Simulation summary

| formula | theory | remark | result |
|---|---|---|---|
| surface reaction CH₃N(C)CH₂* + O* ⟶ CH₃N(C)CH* + OH* on the Ru(0001) slab | harmonic transition-state theory on RPBE//rev-vdW-DF2 | - | log10 k_fwd (s⁻¹ per site, unit coverages) at 200 °C -2.2; log10 k_fwd (s⁻¹ per site, unit coverages) at 300 °C 0.5; log10 k_fwd (s⁻¹ per site, unit coverages) at 400 °C 2.5; log10(k_rev/s⁻¹) at 300 °C, per site at unit coverages 5.8 |
| the reaction CHCHCHCHCC* → CCHCHCHCC* + H* on Mo(111) | harmonic transition-state theory on r2SCAN+rVV10//rev-vdW-DF2 | the same calculation in rev-vdW-DF2 missed its lab check on barriers | log10 kf(200 °C) in s⁻¹ 11.9; log10 kf(300 °C) in s⁻¹ 12.1; log10 kf(400 °C) in s⁻¹ 12.2; log10(k_rev/s⁻¹) at 300 °C, per site at unit coverages 5.9 |